trigonal ordered Si1.5Ge0.5C (P3m1, trigonal) was studied in PET-OMAD-S (machine-learned potential), where its formation energy per atom equals 0.05 eV atom⁻¹.
Within LDA (VWN), trigonal V2SSe2 (P-3m1, trigonal) (pressure: 4 GPa) is found to have a magnetization M of 0.00 μ_B/atom.
Within PBE, orthorhombic ordered Mg0.25Cd0.25Zn0.5O (Amm2, orthorhombic) (+2.4% biaxial strain parallel to (001)) (remark: without LO-TO splitting) is found to have an ω_max(Γ) of 538 cm-1.
Within PET-OMat-S (machine-learned potential), rhombohedral Bi4Se3 (R-3m, rhombohedral) is found to have a formation energy per atom of -0.25 eV atom⁻¹.
trigonal ordered CuIn0.5Ga0.5O2 (P-3m1, trigonal) (-2% biaxial strain parallel to (10-10)) was studied in PBE, where its computed Eg^dir equals 0.978 eV.
cubic calcium titanium trioxide (Pm-3m, cubic) (lattice fixed to that of PbTiO3) was studied in PBE, where its average nearest-neighbor distance equals 2.149 angstrom and its ⟨d⟩ from the Ca site to its 12 NNs equals 2.806 angstrom.
orthorhombic CoNiGeSi (Pmm2, orthorhombic) was studied in PBE (remark: doubtful: it relaxed to a cell whose proportions differ from the given one's by over 8%), where its density of states N(E) averaged over approximately EF ± 0.2 eV equals 0.570 states/eV per atom and its average vF equals 2.954 10⁵ m/s.
Within SevenNet-l3i5 (machine-learned potential), orthorhombic Mg2HgO3 (Immm, orthorhombic) is found to have an atomic volume of 11.7 Å³/atom.